DFT results

LaSe2 [C2/m], neutral interstitial F (F_i), 24-atom cell, Se-rich / hybrid DFT (HSE06) (remark: doubtful: it includes the strain energy of another functional's geometry) / defect formation energy: -1.9 eV
NbSiC2(100) slab [Pmn21], 9.5 Å film / rev-vdW-DF2 (remark: doubtful: it includes the strain energy of another functional's geometry) / surface energy: 2.1 J/m2
Ti2Rh [I4/mmm], Lu on the Ti site (Lu_Ti), 1 in 18 / SOGGA / density of states within about 0.4 eV of the Fermi level: 0.714 states/eV per atom
HfNi7As2 [I4/mmm], (100) surface, 5.6 Å film / DFT (PBEsol) / density of states within about 0.2 eV of the Fermi level: 0.750 states/eV per atom